First-principles data

| Formula | Symmetry | Case | Functional | Result |
|---|---|---|---|---|
| La$_{4}$Zn$_{4}$Si$_{3}$Ge | Imm2 | - | MGGAC | calculated bandgap energy 0.00 eV |
| wurtzite-stannite CZGS | - | bromine atom occupying a sulfur lattice site (BrS) (site 2 of 3), 1 in every 16 substituted | r²SCAN | substitution energy 1.19 eV |